According to ωB97X-D3(BJ), gaseous PtCl2(PMe3)⁻ (doublet, anion of: dichloro(trimethylphosphine)platinum) has a Hirshfeld charge on the Pt atom of -0.03 e, a least positive Hirshfeld charge on one Cl atom of -0.50 e, a most positive Hirshfeld charge on one Cl atom of -0.46 e, a Hirshfeld charge on the trimethylphosphine ligand of -0.01 e, a Hirshfeld spin population on the Pt atom of 0.70 and a lowest Hirshfeld spin population on one Cl atom of 0.05.